First-principles data

| compound | symmetry | method | formation enthalpy [eV atom⁻¹] |
|---|---|---|---|
| MnCo3B4 | Pm, No. 6 | DFT (r2SCAN) | -0.28 |
| Nb3Ga | P42/n | r²SCAN+rVV10 | -0.20 |
| La2SiAs | Cmcm | r²SCAN+rVV10 | -1.29 |
| Zn16O15Se | Cm, No. 8 | DFT (r2SCAN) | -1.55 |